{"compound": "Sr2Mg2SiGe", "space_group": "Pmc21", "method": "DFT-r2SCAN", "maximum zone-centre phonon frequency ω_max of the modelled cell [1/cm]": 270.2, "mixing enthalpy with respect to Pnma SrMgSi and Pnma SrMgGe [meV atom⁻¹]": 0.027}
{"compound": "half-Heusler RhScTe", "method": "DFT-PBEsol", "calculated E_gap [eV]": 0.53}
{"compound": "SnAuBa", "space_group": "P-6m2, #187", "method": "DFT-HSE06", "calculated E_gap [eV]": 0.00}
{"compound": "Sn2Sb2Te5", "space_group": "Cm, #8", "method": "DFT (LDA)", "remark": "doubtful: it includes the strain energy of another functional's geometry", "ΔEf [eV/atom]": -0.13}